sodium scandium tin oxide NaScSn$_2$O$_6$ (P4/mmm, #123) / PBEsol / heat of formation: -1.89 eV per atom
lanthanum hafnium rhodium germanide La$_2$HfRh$_4$Ge$_3$ (P$\bar{4}$m2, #115), (100) biaxial strain, ε = +1% / r²SCAN / average volume per atom: 19.4 Å^3/atom
SnSeO$_5$ (C2/c, #15) / BEEF-vdW / effective mass of electrons: 0.46 m_0
K2TeI2Br2 (P42/mnm) / HSE06 / heat of formation: -1.14 eV per atom
Hf$_2$SnS$_2$Se$_4$ (P3m1, #156), pressurized to 2 GPa / LDA (remark: doubtful: the gap is so narrow that the bands may be inverted) / effective mass of electrons: 0.39 m_0
lead niobium iridium oxide Pb2NbIrO6 (Fm-3m) / r²SCAN / Voigt–Reuss–Hill shear modulus: 41.91 GPa / VRH-averaged elastic modulus E: 117.5 GPa / elastic constant C$_{11}$: 346.8 GPa / elastic constant C$_{12}$: 126.4 GPa / elastic constant C$_{44}$: 18.96 GPa
Lu2BiO2 (I4/mmm), at 4 GPa / r²SCAN / average volume per atom: 18.3 Å^3/atom
C$_4$H$_{21}$NO$_6$ (P2$_1$/m, #11), pressurized to 1 GPa / TASK (remark: doubtful) / m$_h$* (harmonic average over directions): 5.225 m_0